DFT results

MACE-MPA-0 (machine-learned potential) run on LaPd₂Ge₂ in I4/mmm, #139, Ba incorporated on the La sublattice, site fraction 1/5 finished: substitution energy = 1.23 eV